DFT results

Formula & System & Functional & Remark & Result \\
\hline
amorphous In-Ga-Zn oxide (In:Ga:Zn = 3:1:1) & In atom (bonded to 5 O; 3.90 Å from the defect) at interstitial H (charge -1; as H on metal; nearest metals Zn at 1.6 Å, In at 1.9 Å, In at 3.0 Å, In at 3.4 Å and In at 3.5 Å) & LAK on r²SCAN geometries & such values missed their lab check, which had only other elements; a learned potential made the glass; usually not the lowest form at this charge & indium-115 quadrupolar coupling C_Q 194 MHz \\
amorphous In-Ga oxide (In:Ga = 2:1) & In atom (with a share of the trapped electrons; neighbours O at 2.18, 2.24, 2.25 and 2.36 Å; nearest metal In at 3.08 Å; 1.6 Å from the defect) at an O vacancy holding one H (charge -1; as H on metal; the missing O was bonded to 2 In and 2 Ga; nearest metals In at 1.6 Å, In at 2.0 Å, Ga at 2.2 Å, Ga at 3.0 Å and Ga at 3.3 Å) & r2SCAN meta-GGA & such values missed their lab check, which had only other elements; a learned potential made the glass; it may ionize in a larger cell; metals trap two of the electrons, and in HSE06 such forms are almost never as stable as charge +1; includes a lasting rearrangement of the glass & indium-115 quadrupolar coupling C_Q -145 MHz; asymmetry parameter η of the electric field gradient tensor 0.59 \\